| compound | space group | system | method | remark | ΔE_sub [eV] |
|---|---|---|---|---|---|
| tetragonal Mg3WPt12 | P4/mmm | substitutional Sn on the Mg site (site 1 of 2), 1-in-6 replacement | N12 | doubtful | 0.06 |
| monoclinic ordered Cd0.5Hg0.5S0.75Te0.25 | Pm | substitutional Ga on the Hg site (next to 3 S and 1 Te), 1-in-8 replacement | TPSS | doubtful: it includes the strain energy of another functional's geometry | -0.35 |
| Sn3Ge8Si | Pmm2 | P substituting for Sn (next to 2 Si and 2 Sn), 1 in 12 | hybrid DFT (HSE06) | - | 0.14 |
| Pt3Ag | P-6m2 | Cu substituting for Ag, 1 in 9 | r2SCAN+SOC | doubtful: it includes the strain energy of another functional's geometry | -0.09 |